DFT results

With r²SCAN, we obtain for RuO2 (P42/mnm) (rutile-type, tension parallel to [001] (other stress components fully relaxed)) a bond distance r_Ru–O (bond with the largest elongation, ε_tensile = 12.5%) of 2.104 Å.